Calculated properties

Within MS-PBEl, SnInAg [F-43m] is found to have a volume of 24 Å³/atom.

Cu2Co [P-3m1] (+3% (0001) biaxial strain, out-of-plane dimension fixed) was studied in mBEEF (remark: doubtful: the run may have ended in a false, metastable or unconverged electronic or spin state), where its density of states within about 0.2 eV of the Fermi level equals 0.642 states/eV per atom, its mean Fermi velocity equals 4.460 10⁵ m/s, its spin polarisation near the Fermi level equals -53.01 % and its largest spin moment on one atom equals 1.767 μB.

Cu2Ti2GeSiSb2 [P-4m2] was studied in HSE06 (remark: without LO-TO splitting), where its top optical phonon equals 309 cm-1.

Within DD-PBE0, ScSiSe3 [P-31m] is found to have a calculated band gap of 2.0 eV.